We ran DFT-r2SCAN on the (100) surface of Sc3PN (space group Cmcm) (ending in Sc3PN over Sc3PN) and found that its outer atoms move out from slab middle (P) is 0.00 Å and its outer atoms move out from slab middle (N) is -0.35 Å.

When the (130) surface of Hf3ZnN (space group Cmcm) (ending in Zn over 3 Hf) is calculated with DFT-r2SCAN, the outer atoms move out from slab middle (Zn) is 0.02 Å.

We ran r²SCAN+rVV10 on the (100) surface of NaAlTe2 (space group I4/mcm) (ending in Te over NaAl) and found that its outer atoms move out from slab middle (Te) is 0.10 Å.

When orthorhombic CaPbO3(001) surface (space group Pnma, no. 62) (terminated by 2 O, with O beneath) is calculated with DFT-r2SCAN, the outer atoms move out from slab middle (O) is -0.26 Å.

We ran DFT-r2SCAN on cubic perovskite CsHgF3(110) surface (terminated by a half-occupied layer of F, with CsHgF beneath) and found that its outer atoms move out from slab middle (F) is -0.38 Å.

When orthorhombic Zn2AlO2N(100) surface (space group Cmc2_1, no. 36) (ZnO-terminated, with AlN beneath) is calculated with DFT-r2SCAN, the outer atoms move out from slab middle (O) is -0.02 Å and the outer atoms move out from slab middle (Zn) is -0.22 Å.

We ran DFT-r2SCAN on monoclinic CuTi2O2(PO4)2(10-1) surface (space group P2_1/c, no. 14) (TiO2-terminated, with O beneath) and found that its outer atoms move out from slab middle (Ti) is -0.72 Å.

We ran DFT-r2SCAN on the (110) surface of Cs (space group Fm-3m) (ending in half a plane of Cs over Cs) and found that its outer atoms move out from slab middle (Cs) is -0.20 Å.

When the (100) surface of Ca5In2N4 (space group Cmce) (ending in Ca5In2N4 over Ca5In2N4) is calculated with DFT-r2SCAN, the outer atoms move out from slab middle (In) is 0.11 Å.

When tetragonal ordered SrSe0.5S0.5(110) surface (space group P4/mmm, no. 123) (Sr2SeS-terminated, with Sr2SeS beneath) is calculated with r²SCAN+rVV10, the outer atoms move out from slab middle (Se) is 0.11 Å and the outer atoms move out from slab middle (S) is -0.09 Å.

When cubic MgTe(110) surface (space group F-43m, no. 216) (MgTe-terminated, with MgTe beneath) is calculated with r²SCAN+rVV10, the outer atoms move out from slab middle (Te) is 0.18 Å and the outer atoms move out from slab middle (Mg) is -0.53 Å.

We ran DFT-r2SCAN on the (100) surface of ZrGeO4 (space group I41/amd) (ending in O over ZrGeO2) and found that its outer atoms move out from slab middle (O) is -0.06 Å.

When trigonal Rb2PdC2(10-10) surface (space group P-3m1, no. 164) (Rb-terminated, with PdC2 beneath) is calculated with DFT-r2SCAN, the outer atoms move out from slab middle (Rb) is -0.11 Å.

We ran r²SCAN+rVV10 on orthorhombic antiperovskite Ba3SiO(100) surface (terminated by 2 Ba, with Si beneath) (remark: The ionisation energy lies outside the usual range, so it may be wrong) and found that its outer atoms move out from slab middle (Ba) is -0.27 Å.

We ran DFT-r2SCAN on monoclinic ordered TiGe0.25Si0.75(014) surface (space group P2_1/m, no. 11) (GeSi3-terminated, with 4 Ti beneath) and found that its outer atoms move out from slab middle (Ge) is 0.18 Å and its outer atoms move out from slab middle (Si) is 0.10 Å.

When tetragonal Cr5B3(101) surface (space group I4/mcm, no. 140) (terminated by a half-occupied layer of B, with Cr, B and Cr beneath) is calculated with DFT-r2SCAN, the outer atoms move out from slab middle (B) is -0.31 Å.

We ran DFT-r2SCAN on a (100) slab of monoclinic ErO(OH) (H-terminated, with 2 O beneath) and found that its outer atoms move out from slab middle (H) is -0.04 Å.

We ran DFT-r2SCAN on monoclinic RbInP2O7(100) surface (space group P2_1/c, no. 14) (O-terminated, with O and PO beneath) and found that its outer atoms move out from slab middle (O) is -0.15 Å.

When tetragonal Au2PdIn(100) surface (space group P4/mmm, no. 123) (terminated by a half-occupied layer of AuIn, with AuPd beneath) is calculated with DFT-r2SCAN, the outer atoms move out from slab middle (Au) is -0.28 Å and the outer atoms move out from slab middle (In) is -0.18 Å.

We ran r²SCAN+rVV10 on cinnabar-type HgSe(10-12) surface (Se-terminated, with Hg beneath) and found that its outer atoms move out from slab middle (Se) is 0.75 Å.

We ran r²SCAN+U on monoclinic La2NiMnO6(111) surface (space group P2_1/c, no. 14) (terminated by 2 O, with 2 O and O beneath) and found that its outer atoms move out from slab middle (O) is -0.25 Å.

We ran r²SCAN+rVV10 on monoclinic Nb2PdSe2S4(40-1) surface (space group C2/m, no. 12) (S-terminated, with S, Nb, Se and Pd beneath) and found that its outer atoms move out from slab middle (S) is -0.60 Å.

We ran DFT-r2SCAN on triclinic BaCa2Ge3O9(001) surface (space group P-1, no. 2) (O-terminated, with 2 O beneath) and found that its outer atoms move out from slab middle (O) is -0.16 Å.

We ran DFT-r2SCAN on the (01-1) surface of CuCr2O6 (space group P-1) (ending in O over Cr) and found that its outer atoms move out from slab middle (O) is -0.07 Å.